Simulation summary

compound	symmetry	case	functional	remark	result
monolayer AlGaSe₂Te in the α-In₂Se₃ structure (bottom to top: Se-Al-Te-Ga-Se)	-	a polar form but with AbBaC stacking, at its own relaxed lattice constant, the polar form being the fourfold-metal-below one	LDA	not checked against measurements; rough, as the gap is nearly or fully closed; the gap closes away from the polar form, so it's sensitive to the k-mesh; the polar form is unstable	energy relative to the polar form -29.13 meV per 5-atom cell
amorphous InGaZnO4 of low density (4.75 g/cm³)	-	In atom (with a share of the trapped electrons; neighbours O at 2.11, 2.13 and 2.13 Å; nearest metal Ga at 2.63 Å; 1.46 Å from the defect) at an O vacancy (charge 0; the missing O was bonded to 2 In and 1 Ga; nearest metals In at 1.5 Å, Ga at 1.7 Å, Zn at 2.5 Å, In at 2.7 Å and Ga at 3.0 Å)	r²SCAN	not checked against measurements; a learned potential made the glass; includes a lasting rearrangement of the glass; with the core hole its sign may differ	initial-state In 1s binding-energy shift (relative to its element's mean in the defect-free film) 0.40 eV; initial-state In 1s binding-energy shift (relative to the same atom without the defect) 0.72 eV
hexagonal GaN	-	substitutional K on the Ga site, charge 0, spin 1, about Cs symmetry, nucleus: Ga with 4 N at 1.92 to 1.94 Å, 1.94 Å from the atom with the most spin, mean of 2 alike	HSE06	the isotropic part lacks core polarization	principal ⁶⁹Ga hyperfine value (smallest in size) -44.7 MHz; principal ⁶⁹Ga hyperfine value (middle in size) -45.7 MHz; principal ⁶⁹Ga hyperfine value (largest in size) -47.3 MHz
Si₀.₅Ge₀.₅(100) passivated with OH on the Si end and H on the Ge end of every dimer, switching sides from one dimer to the next in the row	-	Al atom (bonded to 3 Cl, and to O of the surface) of intact adsorbed AlCl3, coverage 0.82 × 10¹⁴ cm⁻²	r2SCAN+rVV10	one random arrangement of the alloy	shortest bond length Al-Cl 2.09 Å; longest bond length Al-Cl 2.13 Å; bond length Al-O (to the surface) 1.85 Å; height above the adsorbate-free surface's top heavy atom 1.4 Å
α-cristobalite SiO2(101) with 4.9 single silanols per nm²	-	reaction O-TiBr3* + H2O → O-TiBr2(OH)* + HBr (co-reactant's ligand exchange; following O-H* + TiBr4 → O-TiBr3* + HBr; the grafted Ti is bonded to one O of the surface), 1.63 nm² cell	HSE06-D3(BJ)//r2SCAN+rVV10 with a CCSD(T) cluster correction	not checked against measurements	adsorption energy before reaction (negative if bound) -0.99 eV; reaction energy (from the separated reactants to the separated products) 0.08 eV; reaction energy (from the separated reactants to the adsorbed products, before desorption) -0.31 eV; desorption energy of the gaseous product 0.39 eV
bare amorphous Al2O3	-	C atom (bonded to H and 2 C; C-C 1.39 Å) of intact adsorbed pyridine, coverage 0.90 per nm²	HSE06 ΔSCF on r2SCAN+rVV10 geometries	not checked against measurements; one small patch, and a learned potential made the glass; a bond of the surface opens; less sure, as electrons probably drifted into a level that the hole pulls down	core-level C 1s binding-energy shift (relative to C bonded to H and 2 C in gaseous pyridine, 1.39 and 1.39 Å from its heavy neighbours) 1.44 eV
adsorbed OH layer on ZrAl₃(110) (D0₂₃ structure, Al-terminated)	-	surface cell area 1.47 nm²	rev-vdW-DF2	not checked against measurements; the surface itself rearranges; at best metastable in rev-vdW-DF2; lies above a mixture of thinner and denser layers in rev-vdW-DF2; may be far too high, as forms that rebuild the surface were set aside	mean formation energy per adsorbate (18.4 per nm², against H2O(g) and H2(g)) -1.28 eV
hexagonal La2O3	P-3m1	Sn on La's site, net spin 0 μB at charge +1 and 1 μB at charge 0, in a metastable form at charge +1	r²SCAN	one charge is never the lowest (negative U); this method missed its lab check	transition level above valence band (+1/0) 2.07 eV; transition level below conduction band (+1/0) 2.15 eV
shorted ferroelectric capacitor with P4mm PbZr₀.₅Ti₀.₅O₃(001) meeting the terminal Rh plane of RhAl(001) at both interfaces	-	16 cation planes thick, ending in (Zr,Ti)O2 below and PbO above, ordered alloy, CsCl-type RhAl strained to fit the film, abrupt single-domain model, polarized away from the top interface	TASK on r2SCAN+rVV10 geometries	not checked against measurements; the electrode is strained by up to 5.2%; a band edge is near the Fermi level in r2SCAN+rVV10, so carriers may spill into the film	out-of-plane electric field in the film (negative if it opposes the polarization) -5.5 MV/cm
gaseous Cr(CO)4(NMe3)	-	name: tetracarbonyl(trimethylamine)chromium	B2GP-PLYP-D3(BJ)//ωB97X-D3(BJ)	not checked against measurements; spin-contaminated	vertical electron affinity 0.76 eV; adiabatic electron affinity 0.82 eV; anion vertical detachment energy 1.22 eV
cubic rocksalt (B1) AlN with boron and gadolinium substituting 8.33% and 8.33% of the cations, respectively	-	zero pressure, one Al₄₀B₄Gd₄N₄₈ SQS	LDA	the same calculation in r2SCAN+rVV10 missed its lab check	energy relative to the wurtzite phase 283.5 meV per formula unit
NiSi	Pnma, orthorhombic	diffusion of interstitial C, at the highest-energy transition state for diffusion along [100], C coordinated by 2 Ni and 4 Si	r²SCAN	-	shortest C-Ni distance 1.81 Å; shortest C-Si distance 1.83 Å; distance of C from the nearest ideal Ni site 1.24 Å; length of C's hop 1.68 Å
YF₃ (010) surface	-	reaction Y* + 3 F* + 2 PMe3(g) → Y vacancy + YF3(PMe3)2(g) at a top Y atom (originally bonded to 8 F), 1.66 nm² surface cell	RPBE//r2SCAN+rVV10	not checked against measurements	overall reaction energy per atom removed 2.08 eV
reaction Hf(N(CH3)2)2CpN* + H* → Hf(N(CH3)2)CpN* + HN(CH3)2* on Hf/N-terminated HfN(100)	-	-	harmonic transition-state theory on r2SCAN+rVV10//rev-vdW-DF2	the same calculation in rev-vdW-DF2 missed its lab check on barriers; a much lower path may exist	log10 of the forward rate constant in s⁻¹ (200 °C, per site at unit coverages) -10.5; log10 of the forward rate constant in s⁻¹ (300 °C, per site at unit coverages) -6.3; log10 of the forward rate constant in s⁻¹ (400 °C, per site at unit coverages) -3.4; log10 of the backward rate constant in s⁻¹ (300 °C, per site at unit coverages) -1.7
intermediate in the aqueous cleavage of the Si-Si bond of SiH(SiH3)F-SiH3 (a cluster model of silicon) by water (helped by NH3)	-	3 further explicit waters, etchant at 1 mol/L, associative path; at this point: adduct	B3LYP-D4/C-PCM	-	Si-Si distance (bond to the leaving group) 2.351 Å; Si-O distance (new bond) 1.784 Å; angle between the new bond and the bond to the leaving group 100 degrees
Si dangling bond back-bonded to three O atoms near the Si(001)/SiO₂ interface, model 3	-	3.6 Å into the amorphous SiO2 from interface 2, total charge 0, reaction: Si• + H2O → Si-OH + H	r²SCAN	one path at one site in one model; the bonds that change differ from those named; not checked against measurements	energy of the transition state relative to the neutral dangling bond alone and H2O in the gas -0.02 eV
short-circuited RuO₂(100)/Hf₀.₅Zr₀.₅O₂(001)/RuO₂(100) capacitor with a polar Pca2_1 film and O-terminated electrodes	-	8 cation planes thick, ordered alloy, rutile RuO2 strained to fit the film, abrupt single-domain model, polarization counted from cubic fluorite, with 1/2 O removed for each outermost cation at its top interface, polarized away from the top interface	RPBE on r2SCAN+rVV10 geometries	not checked against measurements; sensitive to spin	out-of-plane electric field in the film (negative if it opposes the polarization) -1.9 MV/cm
c-BN	-	complex of substitutional C on the B site and interstitial H, charge +1, spin 1/2, about C3v symmetry, nucleus: B with 4 N at 1.54 to 1.62 Å, 2.58 Å from the atom with the most spin, mean of 6 alike	HSE06	in a test radical the isotropic part was over 25% off the all-electron value	principal ¹¹B hyperfine value (smallest in size) 2.19 MHz; principal ¹¹B hyperfine value (middle in size) 2.48 MHz; principal ¹¹B hyperfine value (largest in size) 5.83 MHz; core-polarization part of the isotropic ¹¹B hyperfine coupling -0.47 MHz
Ge(111) surface with each topmost Ge atom bonded to one H atom	-	etch step (*Ge)SiH2(OH) + HCl(g) → *GeH + SiH2Cl(OH)(g) (HCl breaking the last Si-Ge back bond), 1.25 nm² surface cell	HSE06-D3(BJ)//r2SCAN+rVV10	not checked against measurements	adsorption energy before reaction (negative if bound) -0.34 eV; reaction energy (from the separated reactants to the separated products) -0.48 eV; reaction energy (from the separated reactants to the adsorbed products, before desorption) -0.78 eV; desorption energy of the gaseous product 0.30 eV
O-vacancy defect near the HfO₂(100) (orthorhombic)/SiO₂ (amorphous) interface	-	3.0 Å deep on the o-HfO₂ side of interface 1, site bound to 4 Hf	r²SCAN	one site in one model; a metastable level in HSE06; the same calculation in HSE06 missed its lab check	transition level above valence band of orthorhombic HfO2 (0/-1) 4.57 eV; transition level above valence band of orthorhombic HfO2 (-1/-2) 4.47 eV
hydroxylated (1̄11) face of monoclinic-phase HfO₂ with singly coordinated OH at 2.3 nm⁻² and bridging OH at 2.3 nm⁻²	-	band of the O-H stretch of OH bonded to two Hf (one mode per cell) at the reacting site before the step O-MoF5* + H2O → O-MoF4(OH)* + HF (earlier: MoF6 binds at O-H and loses F as HF), cell area 1.3 nm²	PBEsol	other bonds also changed, which the equation doesn't show	mean length of the stretching bonds 0.970 Å
initially bare bixbyite In2O3(111), after adsorbing 6.8 HCl per nm²	-	removal of one surface atom as H2O(g), 1.78 nm² cell	r2SCAN+rVV10	not checked against measurements; a rebuilt layer, which a real surface needn't reach; an upper bound	removal energy (at the easiest site found, with any ligands taken from the surface) 1.38 eV
Ta	Im-3m	Ru on Ta's site at the 1/2⟨111⟩ 71° mixed dislocation, Burgers vector 1/2⟨111⟩, line along ⟨111⟩, glide plane (110), one defect per 8.5 Å of line	PBEsol	-	distance from Ru to its nearest atom (in the bulk) 2.78 Å; Löwdin charge of Ru (in the bulk) 0.18 e
bixbyite Y₂O₃	-	complex of substitutional F on the O site and substitutional Si on the Y site, charge-state-specific ground-state geometry	r²SCAN	not checked against measurements	relaxation volume (charge -1, Fermi level at the valence band top) 5.8 Å³; relaxation volume (charge -1, Fermi level at the conduction band bottom) 1.4 Å³
β-Si₃N₄(0001) with F and NH coverages of 6.0 and 6.0 nm⁻²	-	etch step (*N)2(*NH)SiF + HF(g) + NH3(g) → (*N)(*NH)SiF2 + *NH + NH3(g) (HF breaking the Si-N back bond (to *N), with NH3 as the proton's relay), 1.50 nm² surface cell	r2SCAN+rVV10	this method missed its lab check on barriers	activation barrier (from the adsorbed state) 1.22 eV; transition-state energy (relative to the separated reactants) -0.05 eV
SiGe (F-43m) with Mn replacing 1.56% of the Ge atoms (3.7×10²⁰ cm⁻³)	-	ordered alloy phase, periodic dopants in the neutral charge state, undoped r2SCAN lattice vectors, spin-orbit effects omitted	TASK on r2SCAN geometries	not checked against measurements; its carriers are neither clearly free nor bound; the valence band edge is ill-defined	mean energy of the minority-spin Mn d level in the conduction band (above the valence band edge) 1.89 eV; bottom of the minority-spin Mn d level in the conduction band (above the valence band edge) 1.36 eV; top of the minority-spin Mn d level in the conduction band (above the valence band edge) 2.34 eV; filling of the minority-spin Mn d level in the conduction band 0.0 %; share on Mn of the minority-spin Mn d level in the conduction band 40 %
gallium zinc oxide (amorphous, 1 Ga per 1 Zn)	-	hydroxyl's O at interstitial H (charge -1; with two electrons trapped on metals)	LAK ΔSCF on r2SCAN geometries	a learned potential made the glass; some sites may ionize in a larger cell; most sites include a lasting rearrangement of the glass	scatter (1σ) of the core-level O 1s binding-energy shift (over 33 sites) 0.44 eV
wurtzite GaN alloyed with Mg and Zr at 16.7% and 16.7% of the cation sites, respectively	-	(0001) film, in-plane biaxial strain 0%, a single quasi-random Ga₃₂Mg₈Zr₈N₄₈ configuration, best (lowest) unconstrained path found for reversing P in 48 f.u.	LDA	not checked against measurements	switching barrier 90.5 meV per formula unit
bare Ni(111) surface	-	adsorbed product of the step SiH4 → SiH3* + H*, coverage 1.20 × 10¹⁴ cm⁻²	r2SCAN on r2SCAN+rVV10 geometries	the product may have lower forms	work function with the adsorbate 4.66 eV
rhombohedral LaAlO₃	R3̄c, rhombohedral	substitutional Co on the Al site, charge 0, atom: Al with 6 O at 1.89 to 1.91 Å, 3.8 Å from the defect	r²SCAN	-	Bader charge of Al (ground state) 2.52 e; change in the Bader charge of Al (from the perfect crystal) 0.00 e
lone Hf adatom on stepped Ti(0001) at the B step (triangular microfacet)	-	-	PBEsol	the same calculation in r2SCAN+rVV10 missed its lab check on metal adatoms; one such structure, met by chance	adsorption energy from the free atom, once it has entered or rearranged the surface -6.985 eV
amorphous mixed oxide of indium, gallium and zinc in the atomic proportions 10:1:1	-	O atom (bonded to 3 In and 1 Zn at 2.03 to 2.28 Å), quenched, defect-free, sample ID 6	r2SCAN with semicore states	such values missed their lab check; a learned potential made the glass	quadrupole coupling C_Q of ¹⁷O -2.76 MHz